Calculated properties

monoclinic YSr2Tl3O8 [P2_1/m, #11] was studied in r2SCAN, where its modulus of rigidity (G) equals 48 GPa and its tensile modulus equals 126 GPa. rhombohedral Sc2NbWC3H [R3m, #160] was studied in r2SCAN, where its modulus of rigidity (G) equals 94 GPa and its tensile modulus equals 246 GPa. orthorhombic InZn2Mg2NS4 [Pca2_1, #29] was studied in r2SCAN, where its modulus of rigidity (G) equals 30 GPa and its tensile modulus equals 80 GPa. Within r2SCAN, tetragonal FeMnB2 [I4_1md, #109] is found to have a modulus of rigidity (G) of 184 GPa and a tensile modulus of 441 GPa. hexagonal strontium hexagallate [P6_3/mmc, #194] was studied in r2SCAN, where its modulus of rigidity (G) equals 85 GPa and its tensile modulus equals 224 GPa. cubic Ga16CdHg7O32 [P-43m, #215] was studied in r²SCAN+rVV10, where its modulus of rigidity (G) equals 50 GPa and its tensile modulus equals 137 GPa. tetragonal U2YC3 [I4/mmm, #139] was studied in r2SCAN, where its modulus of rigidity (G) equals 77 GPa and its tensile modulus equals 198 GPa. Within r2SCAN, monoclinic TiPbCa2O6 [P2_1/c, #14] is found to have a modulus of rigidity (G) of 81 GPa and a tensile modulus of 208 GPa. Within r2SCAN, tetragonal Ti2Zr2ZnCa3O12 [P4_2/n, #86] is found to have a modulus of rigidity (G) of 97 GPa and a tensile modulus of 248 GPa. Within r2SCAN, orthorhombic WZrSi [Pnma, #62] is found to have a modulus of rigidity (G) of 114 GPa and a tensile modulus of 288 GPa. tetragonal Ni2YSi2 [P4/nmm, #129] was studied in r2SCAN, where its modulus of rigidity (G) equals 76 GPa and its tensile modulus equals 196 GPa. rhombohedral V3MgSi2O8 [R-3m, #166] was studied in r2SCAN, where its modulus of rigidity (G) equals 112 GPa and its tensile modulus equals 283 GPa. Within r2SCAN, Mn2Ga5 [P4/mbm] is found to have a modulus of rigidity (G) of 60 GPa and a tensile modulus of 145 GPa. Within r²SCAN+rVV10, tetragonal InTlCl2 [P4/mmm, #123] is found to have a modulus of rigidity (G) of 11 GPa and a tensile modulus of 29 GPa.